Computed values

Formula; Space group; Case; Theory; Remark; Germanium-73 hyperfine tensor eigenvalue closest to zero [MHz]; ⁷³Ge A-tensor principal component (second largest in magnitude) [MHz]; Largest-magnitude principal value of the ⁷³Ge hyperfine tensor [MHz]
4H-silicon carbide; -; aluminum incorporated on the silicon sublattice adjacent to germanium incorporated on the silicon sublattice (Al_Si–Ge_Si), 4H polytype, charge 0, spin 1/2, on the hexagonal site of Si and the hexagonal site of Si, about C1 symmetry, nucleus: Ge with 4 C at 1.95 to 1.98 Å, part of the defect, 4.84 Å from the atom with the most spin; hybrid DFT (HSE06); "probably depends on the cell's size; the isotropic part lacks core polarization"; 8.00; 13.4; 13.8
argutite (germanium dioxide); -; iridium incorporated on the germanium sublattice (Ir_Ge), charge 0, spin 1/2, about D2h symmetry, nucleus: Ge with 6 O at 1.86 to 1.91 Å, 3.46 Å from the atom with the most spin, mean of 4 alike; hybrid DFT (HSE06); the isotropic part lacks core polarization; 1.95; 1.97; 2.03
diamond-cubic Ge; Fd-3m; interstitial Mn, at the measured lattice, charge +1, spin 2, about C3v symmetry, nucleus: Ge with 4 Ge at 2.43 to 2.44 Å, 5.02 Å from the atom with the most spin, mean of 3 alike; hybrid DFT (HSE06); the isotropic part lacks core polarization; -1.49; -1.49; -2.14
zinc-blende SiGe; -; cobalt interstitial defect (Coᵢ), an ordered alloy, charge 0, spin 3/2, about Td symmetry, nucleus: Ge with 4 Si at 2.40 Å, 4.81 Å from the atom with the most spin, mean of 4 alike; hybrid DFT (HSE06); the isotropic part lacks core polarization; -2.99; -2.99; -3.16
2H-aluminum nitride; -; germanium incorporated on the aluminum sublattice adjacent to zinc incorporated on the aluminum sublattice (Ge_Al–Zn_Al), charge -1, spin 1/2, about C1 symmetry, nucleus: Ge with 4 N at 1.90 to 2.00 Å, part of the defect and with the most spin; hybrid DFT (HSE06); "this charge is never the stable one; the isotropic part lacks core polarization"; -507; -507; -535